the reaction Ru(tmm)(CO)3* + O* → Ru(tmm)(CO)2* + CO2* on Ru(0001) precovered with 10.1 O per nm² (1.59 nm² cell, tmm: trimethylenemethane) was studied in optB88-vdW//rev-vdW-DF2 (remark: the same calculation in rev-vdW-DF2 missed its lab check on clean surfaces' barriers; the barrier may be far too high, as the path may not begin at the reactant's lowest pose; the barrier may be too low, as DFT didn't follow the whole path; DFT didn't follow the whole path), where its activation energy relative to the separately adsorbed reactants equals 1.74 eV. Within rev-vdW-DF2, the reaction Ni(CH2CHCH2)* + H* → Ni* + CH3CHCH2* on Ni/Si-terminated NiSi(111) (remark: this method missed its lab check; the saddle is only one stage's, and another may be higher; DFT didn't follow the whole path) is found to have an activation energy relative to the separately adsorbed reactants of 1.32 eV. Within rev-vdW-DF2, the formation of 2 OH* from H₂O* and O* on the W(110) facet (remark: this method missed its lab check; a lower minimum lies just before the saddle) is found to have an activation energy relative to the separately adsorbed reactants of 0.37 eV. Within RPBE//rev-vdW-DF2, the reaction Rh(acac)(CO)2* + H* → Rh(CO)2* + Hacac* on Rh(111) precovered with 10.2 H per nm² (1.57 nm² cell, Hacac: acetylacetone (enol), acac: acetylacetonate) (remark: the barrier may be too low, as DFT didn't follow the whole path; DFT didn't follow the whole path) is found to have an activation energy relative to the separately adsorbed reactants of 1.80 eV.